{"formula": "tetragonal Nb3VNi4", "sg": "No. 107", "xc": "LDA", "remark": "doubtful: it includes the strain energy of another functional's geometry", "ΔE_mix vs. P4/nmm NbNi and P4/nmm VNi [meV per atom]": 23.16}